Computed values

Formula, Space group, System, Method, Remark, Result
MgScTi, P4/nmm, -, PBEsol+DMFT, -, maximum long-time d-shell magnetic moment in the paramagnetic phase 0.289 Bohr magnetons; largest equal-time local magnetic moment of any d shell 1.712 Bohr magnetons; quasiparticle mass renormalization 1.140
YFeO₃, R3̄c, -, PBEsol+DMFT, -, maximum long-time d-shell magnetic moment in the paramagnetic phase 4.639 Bohr magnetons; largest equal-time local magnetic moment of any d shell 4.672 Bohr magnetons
LaNiSi₂, R3̄m, -, PBEsol+DMFT, -, maximum long-time d-shell magnetic moment in the paramagnetic phase 0.030 Bohr magnetons; largest equal-time local magnetic moment of any d shell 0.964 Bohr magnetons; quasiparticle mass renormalization 1.048
CoNi₈, I4/mmm, -, PBEsol+DMFT, -, maximum long-time d-shell magnetic moment in the paramagnetic phase 1.306 Bohr magnetons; largest equal-time local magnetic moment of any d shell 1.755 Bohr magnetons; quasiparticle mass renormalization 2.446
MoSi2-type Ti₂Zn, I4/mmm, -, PBEsol+DMFT, -, maximum long-time d-shell magnetic moment in the paramagnetic phase 0.142 Bohr magnetons; largest equal-time local magnetic moment of any d shell 1.697 Bohr magnetons; quasiparticle mass renormalization 1.186
SrLaPd₄As₄, Cmmm, -, PBEsol+DMFT, -, maximum long-time d-shell magnetic moment in the paramagnetic phase 0.024 Bohr magnetons; largest equal-time local magnetic moment of any d shell 0.718 Bohr magnetons; quasiparticle mass renormalization 1.018
Ti2TaMo3, P4mm, -, PBEsol+DMFT, -, maximum long-time d-shell magnetic moment in the paramagnetic phase 0.141 Bohr magnetons; largest equal-time local magnetic moment of any d shell 1.757 Bohr magnetons; quasiparticle mass renormalization 1.106
rutile RuO₂, -, -, PBEsol+DMFT, -, maximum long-time d-shell magnetic moment in the paramagnetic phase 0.695 Bohr magnetons; largest equal-time local magnetic moment of any d shell 1.672 Bohr magnetons; quasiparticle mass renormalization 1.722
HfNbSe₂Te₂, P3̄m1, on the lattice of HfTiSe2Te2, PBEsol+DMFT, -, maximum long-time d-shell magnetic moment in the paramagnetic phase 0.346 Bohr magnetons; largest equal-time local magnetic moment of any d shell 1.739 Bohr magnetons; quasiparticle mass renormalization 1.220
Pd3FeCu2, P4/mmm, -, PBEsol+DMFT, -, maximum long-time d-shell magnetic moment in the paramagnetic phase 2.962 Bohr magnetons; largest equal-time local magnetic moment of any d shell 3.060 Bohr magnetons
Co2PdPt5, I4/mmm, "+2.4% uniaxial strain along [001], other dimensions held", PBEsol+DMFT, -, maximum long-time d-shell magnetic moment in the paramagnetic phase 1.794 Bohr magnetons; largest equal-time local magnetic moment of any d shell 1.991 Bohr magnetons; quasiparticle mass renormalization 4.164
TiRuCoGa, F4̄3m, -, PBEsol+DMFT, -, maximum long-time d-shell magnetic moment in the paramagnetic phase 0.058 Bohr magnetons; largest equal-time local magnetic moment of any d shell 1.537 Bohr magnetons; quasiparticle mass renormalization 1.306
VAg2, Cmcm, -, PBEsol+DMFT, not the ground state, maximum long-time d-shell magnetic moment in the paramagnetic phase 2.722 Bohr magnetons; largest equal-time local magnetic moment of any d shell 3.102 Bohr magnetons
SrNbNO₂, P4mm, -, PBEsol+DMFT, -, maximum long-time d-shell magnetic moment in the paramagnetic phase 0.000 Bohr magnetons; largest equal-time local magnetic moment of any d shell 1.454 Bohr magnetons
VNi₅, F4̄3m, on the lattice of ZrNi5, PBEsol+DMFT, -, maximum long-time d-shell magnetic moment in the paramagnetic phase 0.563 Bohr magnetons; largest equal-time local magnetic moment of any d shell 2.172 Bohr magnetons; quasiparticle mass renormalization 1.860
1T-PdSe₂, -, -, PBEsol+DMFT, -, maximum long-time d-shell magnetic moment in the paramagnetic phase 0.019 Bohr magnetons; largest equal-time local magnetic moment of any d shell 0.952 Bohr magnetons; quasiparticle mass renormalization 1.034
CaRuZn2, P4/mmm, -, PBEsol+DMFT, -, maximum long-time d-shell magnetic moment in the paramagnetic phase 0.121 Bohr magnetons; largest equal-time local magnetic moment of any d shell 1.344 Bohr magnetons; quasiparticle mass renormalization 1.132
LaRhC₂, Amm2, -, PBEsol+DMFT, -, maximum long-time d-shell magnetic moment in the paramagnetic phase 0.023 Bohr magnetons; largest equal-time local magnetic moment of any d shell 1.252 Bohr magnetons; quasiparticle mass renormalization 1.044
TaMoSi₃C₅, R3m, -, PBEsol+DMFT, -, maximum long-time d-shell magnetic moment in the paramagnetic phase 0.136 Bohr magnetons; largest equal-time local magnetic moment of any d shell 1.746 Bohr magnetons; quasiparticle mass renormalization 1.043
MoTiAl2, P4/mmm, -, PBEsol+DMFT, -, maximum long-time d-shell magnetic moment in the paramagnetic phase 0.148 Bohr magnetons; largest equal-time local magnetic moment of any d shell 1.719 Bohr magnetons; quasiparticle mass renormalization 1.137
AgMn₂GaTe₄, I4̄2m, on the lattice of AgZn2GaTe4, PBEsol+DMFT, -, maximum long-time d-shell magnetic moment in the paramagnetic phase 4.773 Bohr magnetons; largest equal-time local magnetic moment of any d shell 4.797 Bohr magnetons
Mn2As, P4/nmm, "+3% uniaxial strain along [100], other dimensions held", PBEsol+DMFT, -, maximum long-time d-shell magnetic moment in the paramagnetic phase 3.731 Bohr magnetons; largest equal-time local magnetic moment of any d shell 3.845 Bohr magnetons
Fe₂CoZn, P4mm, -, PBEsol+DMFT, -, maximum long-time d-shell magnetic moment in the paramagnetic phase 2.238 Bohr magnetons; largest equal-time local magnetic moment of any d shell 2.561 Bohr magnetons
FeSi-type RuSi, P2₁3, -3% biaxial strain in the (111) plane, PBEsol+DMFT, -, maximum long-time d-shell magnetic moment in the paramagnetic phase 0.096 Bohr magnetons; largest equal-time local magnetic moment of any d shell 1.415 Bohr magnetons